Simulation summary

| crystal | symmetry | case | functional | remark | calculated photodiode band gap [eV] |
|---|---|---|---|---|---|
| BiAgP2S6 | P-1, No. 2 | - | HSE06, with r2SCAN's spin-orbit correction | - | 1.59 |
| orthorhombic SnZnN2 | Pna2_1, No. 33 | wavelength: 248, thickness: 2000, diameter: 80, bias: 5, gap: HSE06, bands: hse06 | HSE06, with r2SCAN's spin-orbit correction | - | 1.34 |
| Ga3Ca3N5 | P-1, No. 2 | - | HSE06, with r2SCAN's spin-orbit correction | - | 2.92 |
| Cd2Sn3O8 | C2/m | wavelength: 332, thickness: 2000, diameter: 80, bias: 5, gap: HSE06, bands: semilocal | HSE06, with r2SCAN's spin-orbit correction | - | 2.91 |
| CdSbS2Cl | Pnma, No. 62 | - | HSE06, with r2SCAN's spin-orbit correction | - | 2.42 |
| 2H-WTe2 | P6_3/mmc, No. 194 | - | HSE06, with r2SCAN's spin-orbit correction | - | 1.05 |
| Ba3OTe2 | P4/nmm, No. 129 | wavelength: 248, thickness: 2000, diameter: 80, bias: 5, gap: HSE06, bands: semilocal | HSE06, with r2SCAN's spin-orbit correction | - | 2.26 |
| ScBiO4 | Cmmm, No. 65 | wavelength: 580, thickness: 500, diameter: 5, bias: 0, gap: HSE06, bands: semilocal | HSE06, with r2SCAN's spin-orbit correction | - | 1.78 |
| Sr2BaO3 | P-3m1, No. 164 | - | HSE06, with r2SCAN's spin-orbit correction | - | 4.11 |
| InTeBr | P2_1/c, No. 14 | - | HSE06, with r2SCAN's spin-orbit correction | - | 2.37 |
| LaPO4 | P21/c | wavelength: 193, thickness: 1000, diameter: 30, bias: 2, gap: HSE06, bands: hse06 | HSE06, with r2SCAN's spin-orbit correction | - | 7.46 |
| Te2Se | P6_3mc, No. 186 | - | HSE06, with r2SCAN's spin-orbit correction | - | 0.49 |
| defect chalcopyrite CdAl2S4 | I-4 | - | HSE06, with r2SCAN's spin-orbit correction | - | 4.02 |
| pyrite-type GeO2 | - | - | HSE06, with r2SCAN's spin-orbit correction | - | 3.14 |
| Sr(OH)2 | Pnma | - | HSE06, with r2SCAN's spin-orbit correction | - | 6.07 |
| Bi5CsS8 | C2/m, No. 12 | - | HSE06, with r2SCAN's spin-orbit correction | - | 1.13 |
| GaCdAgTe3 | Cc, No. 9 | wavelength: 980, thickness: 1000, diameter: 20, bias: 1, gap: HSE06, bands: hse06 | HSE06, with r2SCAN's spin-orbit correction | - | 0.90 |
| HfMgO3 | R-3, No. 148 | wavelength: 213, thickness: 1200, diameter: 40, bias: 3, gap: HSE06, bands: semilocal, hole mobility: 2 | HSE06, with r2SCAN's spin-orbit correction | with an input set by hand | 6.75 |
| PdTeI2 | P-1, No. 2 | wavelength: 850, thickness: 800, diameter: 10, bias: 2.8, gap: HSE06, bands: hse06, hole mobility: 4.9 | HSE06, with r2SCAN's spin-orbit correction | with an input set by hand | 0.50 |
| AgAlO2 | P63/mmc | - | HSE06, with r2SCAN's spin-orbit correction | - | 2.84 |
| Sn4SiS6 | Cc, No. 9 | - | HSE06, with r2SCAN's spin-orbit correction | - | 1.64 |
| ZnIn2Te4 | P2/m | - | HSE06, with r2SCAN's spin-orbit correction | - | 0.94 |
| SnHf3O8 | P2, No. 3 | - | HSE06, with r2SCAN's spin-orbit correction | - | 5.52 |
| Ag2CdGeTe4 | I-4 | - | HSE06, with r2SCAN's spin-orbit correction | - | 0.65 |
| In6S7 | P2_1/m, No. 11 | wavelength: 850, thickness: 600, diameter: 5, bias: 1.2, gap: HSE06, bands: hse06, electron mobility: 2300, hole mobility: 1200 | HSE06, with r2SCAN's spin-orbit correction | with an input set by hand | 0.69 |
| GaScN2 | Pna2_1, No. 33 | wavelength: 248, thickness: 2000, diameter: 80, bias: 5, gap: HSE06, bands: hse06 | HSE06, with r2SCAN's spin-orbit correction | - | 4.55 |
| MgZnO2 | Pmc21 | - | HSE06, without spin-orbit coupling | - | 3.86 |
| Ag5LaBa2S6 | C2/m, No. 12 | - | HSE06, with r2SCAN's spin-orbit correction | - | 2.24 |
| Zn4Se3S | P-43m, No. 215 | - | HSE06, with r2SCAN's spin-orbit correction | - | 2.40 |
| stannite-type ZnCu2SiTe4 | - | - | HSE06, with r2SCAN's spin-orbit correction | - | 0.86 |
| Cu3DyS3 | R-3, No. 148 | - | HSE06, without spin-orbit coupling | 4f levels left out | 2.19 |
| BaAu2GeS4 | I222 | - | HSE06, with r2SCAN's spin-orbit correction | - | 1.49 |